Computed values

PBE run on Bi4SSe3Te2, 2D slab finished: electron affinity = 4.88 eV
MACE-MPA-0 (machine-learned potential) run on Pd3Ni5Si8 (Pm, #6), +3% biaxial strain in the (010) plane finished: energy relative to the unstrained cell = 10.88 meV/atom, mean in-plane stress, positive in tension = 4.471 GPa
GFN1-xTB (tight binding) run on BN (P-6m2), -1.5% uniaxial strain along [11-20] finished: energy relative to the unstrained cell = 5.128 meV/atom, uniaxial stress, positive in tension = -11.92 GPa
PBE run on NdCo8As2 (C2/m, #12) finished: volume = 13.4 Å³/atom
PET-MAD-S 1.6 (machine-learned potential) run on CsPbCl2I (Pmmm, #47) (remark: without LO-TO splitting) finished: highest zone-center phonon = 191 cm-1
HSE06@PBE run on BaSr2Sn3O9 (P4/mmm, #123), +2.4% uniaxial strain along [110], other dimensions held finished: calculated smallest direct gap = 3.165 eV
r2SCAN run on zeta-dimanganese nitride finished: magnetic moment = 1.65 μB/atom
r2SCAN+D3(BJ) run on La3Ta2N3O4 (I-4m2, #119) (remark: doubtful: it includes the strain energy of another functional's geometry) finished: formation energy = -2.59 eV/atom
PBEsol run on Ga2AlN3 (P3m1, #156), P3m1 order with 17% unlike pairs finished: formation energy = -0.92 eV/atom
r2SCAN run on Mn4V2O13 (Fmmm) finished: magnetic moment = 0.63 μB/atom
PBEsol run on TiTaRu4 (F-43m) finished: density of states within about 0.2 eV of the Fermi level = 1.265 states/eV per atom
MACE-MPA-0 (machine-learned potential) run on LuNbO2Se2 (P-4m2) finished: volume = 21.1 Å³/atom